Calculations on a Zn atom (bonded to 4 O; 3.71 Å from the defect) at an O vacancy (charge +2; the missing O was bonded to 2 Ga and 2 Zn; nearest metals Ga at 2.5 Å, Zn at 2.6 Å, Zn at 3.0 Å, Ga at 3.1 Å and Zn at 3.1 Å) in amorphous Ga-Zn oxide (Ga:Zn = 1:1) with HSE06 on r²SCAN geometries (remark: such values missed their lab check; a learned potential made the glass) yield a quadrupole coupling C_Q of ⁶⁷Zn of -17.0 MHz. With LAK on r²SCAN geometries, we obtain for a Zn atom (bonded to 4 O; to 5 O without the defect; 2.32 Å from the defect) at an O vacancy (charge +2; the missing O was bonded to 1 Ga and 3 Zn; nearest metals Zn at 2.1 Å, Zn at 2.1 Å, Ga at 2.1 Å, Zn at 2.3 Å and Ga at 3.1 Å) in amorphous-phase InGaZnO₄ (remark: such values missed their lab check; a learned potential made the glass) a quadrupole coupling C_Q of ⁶⁷Zn of -31.2 MHz. Calculations on a Zn atom (bonded to 4 O; 3.85 Å from the defect) at an O vacancy (charge 0; the missing O was bonded to 1 In, 1 Ga and 1 Zn; nearest metals Ga at 1.4 Å, In at 1.8 Å, Zn at 2.4 Å, Zn at 3.2 Å and Zn at 3.3 Å) in amorphous In-Ga-Zn oxide (In:Ga:Zn = 1:1:2) with HSE06 on r²SCAN geometries (remark: such values missed their lab check; a learned potential made the glass) yield a quadrupole coupling C_Q of ⁶⁷Zn of -13.7 MHz. With LAK on r²SCAN geometries, we obtain for a Zn atom (bonded to 4 O; 2.64 Å from the defect) at interstitial H (charge +1; as a hydroxyl; nearest metals Zn at 2.3 Å, Zn at 2.4 Å, Zn at 2.4 Å, In at 2.5 Å and Zn at 2.6 Å) in amorphous In-Ga-Zn-O (In:Ga:Zn = 1:1:4) (remark: such values missed their lab check; a learned potential made the glass; includes a lasting rearrangement of the glass) a quadrupole coupling C_Q of ⁶⁷Zn of 27.9 MHz.